[r²SCAN] am-InGaZnO4, Ga atom (bonded to 4 O; 3.79 Å from the defect) at an O vacancy holding one H (charge -1; as H on metal; the missing O was bonded to 1 In, 1 Ga and 1 Zn; nearest metals Ga at 1.4 Å, In at 1.7 Å, Zn at 2.2 Å, Zn at 3.3 Å and In at 3.5 Å) (remark: such values missed their lab check; a learned potential made the glass; metals trap two of the electrons, and in HSE06 such forms are almost never as stable as charge +1): C_Q (e²qQ/h) of ⁷¹Ga = -9.3 MHz, EFG tensor asymmetry = 0.64